transition-state theory on r2SCAN+rVV10 predicts that the reaction Ge (second layer) + Si (top layer) → Ge (top layer) + Si (second layer) (direct exchange between the top two layers; the two bonded atoms swap places directly, with no adatom or vacancy to help) on clean Si(001)-2×1 (2.36 nm² cell) (remark: not checked against measurements; a bare dimer is flat rather than buckled in some state) has a log10 k (k in s⁻¹) at 400 °C of 1.0, a log10 k (k in s⁻¹) at 600 °C of 3.8, a log10 k (k in s⁻¹) at 800 °C of 5.6 and a log10 k (k in s⁻¹) at 1000 °C of 6.8.
PBEsol on rescaled r2SCAN geometries predicts that a freestanding 1.28 nm (0001) film of WC (tungsten carbide) (space group P-6m2, no. 187) (9 atomic planes, both outermost planes W, [11-20] transport at 300 K) (remark: not checked against measurements) has a G_ball/W (ΔEF = -0.2 eV) of 7.95 G₀/nm, a G_ball/W (ΔEF = -0.1 eV) of 7.53 G₀/nm, a G_ball/W (ΔEF = +0.1 eV) of 6.80 G₀/nm and a G_ball/W (ΔEF = +0.2 eV) of 6.53 G₀/nm.